r2SCAN molecular dynamics gives the recoil ejection of GeBr2 from the surface of initially bare Ge(100), with buckled dimers (p(2×2)), then modified (added Br: 12.5 per nm²) (kick along the outward normal to the group GeBr2 as a whole, which has 2 Ge-Ge bonds to the surface and whose Ge lies 1.57 Å below the highest atom, 1.28 nm² cell at 0 K, one trajectory after a recoil of 3.29 eV) a perpendicular kinetic energy E⊥ of GeBr2 at 410.79 fs of 0.39 eV, a perpendicular kinetic energy E⊥ of GeBr2 at 500.79 fs of 0.35 eV, a perpendicular kinetic energy E⊥ of GeBr2 at 590.79 fs of 0.34 eV and a perpendicular kinetic energy E⊥ of GeBr2 at 686.79 fs of 0.31 eV.